crystal  case  method  remark  E_ads before reaction (negative = bound) [eV]
hydroxylated α-cristobalite SiO2(101) with 4.9 single silanols per nm²  reaction O-H* + Co(iPr-amd)2 → O-Co(iPr-amd)* + HiPr-amd (first ligand exchange; iPr-amd = N,N'-diisopropylacetamidinato), 1.63 nm² slab cell  r2SCAN+rVV10  not checked against measurements; its electronic state is in doubt  -1.28